Computed values

## Ti4AuZnC2 (P-6m2), tin atom occupying a zinc lattice site (SnZn), 1-in-4 replacement
DFT-PBEsol results
substitution energy: -1.45 eV

## NbSe2 (P6_3/mmc), silicon atom occupying a selenium lattice site (SiSe) (site 2 of 2), 1-in-32 replacement
rVV10 results
remark: doubtful
substitution energy: 2.31 eV

## SrAgTeF (P4/nmm), antimony atom occupying a tellurium lattice site (SbTe), 1-in-8 replacement
DFT-PBEsol results
substitution energy: 1.18 eV

## Sc2SbSe (P-6m2), Bi substituting for Sb, 1 in 12
DFT-PBEsol results
substitution energy: 0.62 eV

## ordered W0.5Mo0.5Te2, chromium atom occupying a tungsten lattice site (CrW) in a sheet, 1-in-6 replacement
PET-OMat-S (machine-learned potential) results
substitution energy: -0.07 eV

## rhombohedral BiAlO3 (R3c), sodium atom occupying a bismuth lattice site (NaBi), 1-in-8 replacement
DFT (r2SCAN) results
substitution energy: 1.62 eV

## TaWN (P4/nmm), Nb substituting for Ta, 1 in 8
hybrid DFT (HSE06) results
substitution energy: -0.09 eV

## Gd2Ge2O7 (C2/m), sulfur atom occupying an oxygen lattice site (SO) (site 3 of 3), 1-in-21 replacement
hybrid DFT (HSE06) results
remark: doubtful: it includes the strain energy of another functional's geometry
substitution energy: 2.79 eV

## RuIr7 (Fm-3m), nickel atom occupying an iridium lattice site (NiIr) (next to 12 Ir), 1-in-28 replacement
DFT-PBEsol results
substitution energy: 0.15 eV

## Ba2SrTaO6 (P2_1/c), potassium atom occupying a strontium lattice site (KSr), 1-in-4 replacement
DFT (LDA) results
remark: doubtful: it includes the strain energy of another functional's geometry
substitution energy: 5.05 eV

## perovskite KNiF3 (Pm-3m), strontium atom occupying a potassium lattice site (SrK), 1-in-6 replacement
DFT-PBEsol results
substitution energy: -1.92 eV

## Ca3HfZr2N6 (C2/m), germanium atom occupying a nitrogen lattice site (GeN) (next to 3 Ca, 2 Hf and 1 Zr), 1-in-18 replacement
DFT-PBEsol results
substitution energy: 5.87 eV

## wurtz-kesterite Li2CoSnS4, bismuth atom occupying a cobalt lattice site (BiCo), 1-in-4 replacement
MACE-MPA-0 (machine-learned potential) results
substitution energy: 0.08 eV

## ZrNbCN (Pmm2), selenium atom occupying a nitrogen lattice site (SeN) (next to 4 Nb and 2 Zr), 1-in-8 replacement
hybrid DFT (HSE06) results
substitution energy: 2.85 eV

## NbNiSn (P6_3/mmc), indium atom occupying a tin lattice site (InSn), 1-in-12 replacement
DFT-PBEsol results
substitution energy: 0.43 eV

## cubic RbCdF3, silver atom occupying a cadmium lattice site (AgCd), 1-in-7 replacement
DFT-PBEsol results
substitution energy: 3.36 eV